{"formula": "NiC", "sg": "Cmcm", "xc": "DFT-PBEsol", "N(E) within ~0.4 eV of E_F [states/eV per atom]": 0.542}
{"formula": "TiWCo₄", "sg": "F4̄3m", "xc": "DFT-PBEsol", "N(E) within ~0.4 eV of E_F [states/eV per atom]": 1.613, "spin polarization near the Fermi level [%]": -5.87, "max. atomic spin moment m_s [μB]": 0.229}
{"formula": "RuPd", "sg": "R3̄m", "case": "1 + 1 superlattice", "xc": "DFT (r2SCAN)", "N(E) within ~0.4 eV of E_F [states/eV per atom]": 1.321, "orientationally averaged unscreened plasma frequency [eV]": 7.439, "in-plane Drude plasma frequency [eV]": 7.398, "Drude plasma energy ħω_p along the c axis [eV]": 7.520, "(ρλ)_avg over directions [10⁻¹⁶ Ω m²]": 4.868, "in-plane ρλ product [10⁻¹⁶ Ω m²]": 5.056}
{"formula": "MnPtSe₂", "sg": "Pmma", "xc": "DFT-PBEsol", "N(E) within ~0.4 eV of E_F [states/eV per atom]": 0.633, "spin polarization near the Fermi level [%]": -15.49, "max. atomic spin moment m_s [μB]": 3.173}
{"formula": "NbMo₃", "sg": "R3̄m", "xc": "WC", "N(E) within ~0.4 eV of E_F [states/eV per atom]": 0.544}
{"formula": "CoPtSi₂", "sg": "P4mm", "xc": "DFT-PBE", "remark": "doubtful", "N(E) within ~0.4 eV of E_F [states/eV per atom]": 0.485}
{"formula": "NbWSSe₃", "sg": "Pmm2", "xc": "DFT (LDA)", "N(E) within ~0.4 eV of E_F [states/eV per atom]": 0.430}
{"formula": "Sc₂In", "sg": "P6₃/mmc", "xc": "vdW-DF2", "remark": "doubtful", "N(E) within ~0.4 eV of E_F [states/eV per atom]": 1.188}
{"formula": "AgPt", "sg": "P4/mmm", "case": "1 + 1 superlattice", "xc": "DFT-PBEsol", "remark": "doubtful", "N(E) within ~0.4 eV of E_F [states/eV per atom]": 0.693}
{"formula": "Ti₂WMoSi₄", "sg": "Pmm2", "xc": "DFT (r2SCAN)", "N(E) within ~0.4 eV of E_F [states/eV per atom]": 0.403}
{"formula": "FeCoNi", "sg": "P3m1", "xc": "DFT-PBEsol", "N(E) within ~0.4 eV of E_F [states/eV per atom]": 1.249, "spin polarization near the Fermi level [%]": -45.66, "max. atomic spin moment m_s [μB]": 2.347}
{"formula": "1T-TiSe₂", "xc": "PBE+D3(BJ)", "remark": "doubtful", "N(E) within ~0.4 eV of E_F [states/eV per atom]": 0.326}
{"formula": "infinite-layer CaCoO₂", "sg": "P4/mmm", "xc": "WC", "N(E) within ~0.4 eV of E_F [states/eV per atom]": 0.664, "spin polarization near the Fermi level [%]": -73.41, "max. atomic spin moment m_s [μB]": 1.724}